Computed values

Crystal	Space group	Case	Method	Remark	Result
hexagonal Ta4Cr3	P6/mmm	+2.4% [0001] uniaxial strain	PBEsol	-	V/N 15.3 Å³/atom
rhombohedral CsClF6	R-3	under biaxial strain of +1.6% in the (0001) plane	PBEsol	without LO-TO splitting	highest phonon wavenumber at q = 0 (without LO–TO splitting) 589 cm⁻¹